1. the gas-phase dissociative ionization e⁻ + OsS → Os⁺ + S + 2 e⁻: PBE0-D3(BJ)//ωB97X-D3(BJ) (remark: not checked against measurements; includes a large, rough spin-orbit shift) E$_{th}$ (thermochemical, 0 K) 12.36 eV
2. the gas-phase dissociative ionization e⁻ + Ru(cod)(CO)3 → Ru(CO)3 + cod⁺ + 2 e⁻, cod: 1,5-cyclooctadiene: r2SCAN-D4//ωB97X-D3(BJ) (remark: not checked against measurements) E$_{th}$ (thermochemical, 0 K) 10.76 eV
3. the gas-phase dissociative electron attachment e⁻ + SeH(SiH3) → SeH⁻ + SiH3: CCSD(T)//ωB97X-D3(BJ) (remark: not checked against measurements) E$_{th}$ (thermochemical, 0 K) 1.06 eV
4. electron-impact fragmentation of MoO$_2$I$_2$ gas into the cation MoOI$_2$⁺ and the atomic anion O⁻: B2GP-PLYP-D3(BJ)//ωB97X-D3(BJ) (remark: not checked against measurements) E$_{th}$ (thermochemical, 0 K) 13.32 eV
5. gas-phase ion-pair formation e⁻ + Ti(NMe2)(OH) → Ti(OH)⁺ + NMe2⁻ + e⁻: B2GP-PLYP-D3(BJ)//ωB97X-D3(BJ) (remark: not checked against measurements) E$_{th}$ (thermochemical, 0 K) 9.66 eV
6. gas-phase dissociative electron attachment e⁻ + FeCp(SiH3)(CO) → FeCp(SiH3)⁻ + CO: ωB97M-V//ωB97X-D3(BJ) (remark: not checked against measurements; far from the other functionals) E$_{th}$ (thermochemical, 0 K) -0.53 eV
7. ion-pair process e⁻ + RuCl₂(CO)₃ → [RuCl₂(CO)₂]⁻ + [CO]⁺ + e⁻ (gas phase): B2GP-PLYP-D3(BJ)//ωB97X-D3(BJ) (remark: not checked against measurements) E$_{th}$ (thermochemical, 0 K) 12.15 eV
8. the gas-phase dissociative ionization e⁻ + FeBr(CO)2 → FeBr(CO) + CO⁺ + 2 e⁻: CCSD(T)//ωB97X-D3(BJ) (remark: not checked against measurements; a ground state's spin is unsure) E$_{th}$ (thermochemical, 0 K) 14.72 eV
9. the gas-phase dissociative ionization e⁻ + RuOI2 → RuI2 + O⁺ + 2 e⁻: B2GP-PLYP-D3(BJ)//ωB97X-D3(BJ) (remark: not checked against measurements; a ground state's spin is unsure) E$_{th}$ (thermochemical, 0 K) 18.68 eV
10. gas-phase CH$_3$CHNHCH(CH$_3$)$_2$⁺ production via e⁻ + HNiPr$_2$ → CH$_3$CHNHCH(CH$_3$)$_2$⁺ + CH$_3$ + 2e⁻, parent molecule: diisopropylamine: r2SCAN-D4//ωB97X-D3(BJ) E$_{th}$ (thermochemical, 0 K) 8.26 eV
11. the gas-phase dissociative electron attachment e⁻ + InMe(nPr) → In(nPr)⁻ + CH3: r2SCAN-D4//ωB97X-D3(BJ) (remark: not checked against measurements) E$_{th}$ (thermochemical, 0 K) 0.77 eV
12. dissociative electron ionisation of an isolated SiH$_2$FCl molecule giving neutral SiHFCl, H⁺ and 2 outgoing electrons: r2SCAN-D4//ωB97X-D3(BJ) (remark: not checked against measurements) E$_{th}$ (thermochemical, 0 K) 17.38 eV
13. gas-phase dissociative ionization e⁻ + Co(CO)(NO)(CNMe) → Co(CO)(NO) + CNMe⁺ + 2 e⁻, CNMe: methyl isocyanide: r2SCAN-D4//ωB97X-D3(BJ) (remark: not checked against measurements) E$_{th}$ (thermochemical, 0 K) 13.04 eV
14. the gas-phase dissociative ionization e⁻ + SnH3(SiMe3) → SnH3 + SiMe3⁺ + 2 e⁻: PBE0-D3(BJ)//ωB97X-D3(BJ) (remark: not checked against measurements) E$_{th}$ (thermochemical, 0 K) 9.12 eV
15. the gas-phase dissociative ionization e⁻ + ReO2Cl2 → ReO2Cl + Cl⁺ + 2 e⁻: B2GP-PLYP-D3(BJ)//ωB97X-D3(BJ) (remark: not checked against measurements) E$_{th}$ (thermochemical, 0 K) 16.11 eV
16. the gas-phase ion-pair formation e⁻ + Zn(OH)(hfac) → Zn(OH)⁺ + hfac⁻ + e⁻, hfac: hexafluoroacetylacetonato: PBE0-D3(BJ)//ωB97X-D3(BJ) (remark: not checked against measurements) E$_{th}$ (thermochemical, 0 K) 8.92 eV
17. gas-phase dissociative electron attachment e⁻ + InMeF → InF + CH3⁻: B2GP-PLYP-D3(BJ)//ωB97X-D3(BJ) (remark: not checked against measurements) E$_{th}$ (thermochemical, 0 K) 0.46 eV
18. electron-impact fragmentation of InOBr gas into the cation InBr⁺ and the atomic anion O⁻: B2GP-PLYP-D3(BJ)//ωB97X-D3(BJ) (remark: not checked against measurements) E$_{th}$ (thermochemical, 0 K) 10.09 eV
19. gas-phase dissociative ionization e⁻ + IrCp(CO)(CNMe) → IrCp(CO) + CNMe⁺ + 2 e⁻, CNMe: methyl isocyanide: r2SCAN-D4//ωB97X-D3(BJ) (remark: not checked against measurements; a ground state's spin is unsure) E$_{th}$ (thermochemical, 0 K) 14.15 eV
20. gas-phase dissociative ionization e⁻ + Mo(vinyl)F5 → MoF5 + C2H3⁺ + 2 e⁻: ωB97M-V//ωB97X-D3(BJ) (remark: not checked against measurements; far from the other functionals) E$_{th}$ (thermochemical, 0 K) 9.73 eV
21. the gas-phase dissociative ionization e⁻ + CrMe2 → CrMe + CH3⁺ + 2 e⁻: PBE0-D3(BJ)//ωB97X-D3(BJ) (remark: not checked against measurements) E$_{th}$ (thermochemical, 0 K) 11.93 eV
22. the gas-phase dissociative electron attachment e⁻ + nBuSH → CH2CH2SH⁻ (as loosely held pieces) + C2H5, parent molecule: 1-butanethiol: B2GP-PLYP-D3(BJ)//ωB97X-D3(BJ) (remark: not checked against measurements) E$_{th}$ (thermochemical, 0 K) 1.59 eV
23. Cl⁻ production by DEA to gas-phase TiCl$_2$(NH$_2$) with TiCl(NH$_2$) as the neutral fragment: r2SCAN-D4//ωB97X-D3(BJ) (remark: not checked against measurements) E$_{th}$ (thermochemical, 0 K) 1.40 eV
24. gas-phase dissociative ionization e⁻ + BCl(NMe2)2 → B(NMe2)2⁺ + Cl + 2 e⁻: B2GP-PLYP-D3(BJ)//ωB97X-D3(BJ) (remark: not checked against measurements) E$_{th}$ (thermochemical, 0 K) 10.00 eV
25. the gas-phase dissociative ionization e⁻ + VOF → VO + F⁺ + 2 e⁻: ωB97M-V//ωB97X-D3(BJ) (remark: not checked against measurements) E$_{th}$ (thermochemical, 0 K) 23.21 eV
26. e + GeHFCl$_2$ → H + GeFCl$_2$+ + 2e (dissociative ionization, gas phase): ωB97M-V//ωB97X-D3(BJ) (remark: not checked against measurements) E$_{th}$ (thermochemical, 0 K) 12.25 eV
27. gas-phase dissociative ionization e⁻ + MoO(acac)2 → MoO(acac)⁺ + acac + 2 e⁻, acac: acetylacetonato: r2SCAN-D4//ωB97X-D3(BJ) (remark: not checked against measurements) E$_{th}$ (thermochemical, 0 K) 10.55 eV
28. e + SbH$_2$Cl → H + SbHCl+ + 2e (dissociative ionization, gas phase): r2SCAN-D4//ωB97X-D3(BJ) (remark: not checked against measurements) E$_{th}$ (thermochemical, 0 K) 11.19 eV
29. gas-phase dissociative ionization e⁻ + SiH2Et → SiHEt + H⁺ + 2 e⁻: PBE0-D3(BJ)//ωB97X-D3(BJ) (remark: not checked against measurements) E$_{th}$ (thermochemical, 0 K) 16.57 eV
30. gas-phase DEA pathway of ReO(NH$_2$) with ReO⁻ as the ionic fragment and NH$_2$ as the neutral fragment: PBE0-D3(BJ)//ωB97X-D3(BJ) (remark: not checked against measurements) E$_{th}$ (thermochemical, 0 K) 2.67 eV
31. the gas-phase dissociative electron attachment e⁻ + GaCl2(OH) → GaCl(OH)⁻ + Cl: CCSD(T)//ωB97X-D3(BJ) (remark: not checked against measurements) E$_{th}$ (thermochemical, 0 K) 1.53 eV
32. gas-phase dissociative ionization e⁻ + MoO2Me → Mo(O)Me + O⁺ + 2 e⁻: ωB97M-V//ωB97X-D3(BJ) (remark: not checked against measurements) E$_{th}$ (thermochemical, 0 K) 20.15 eV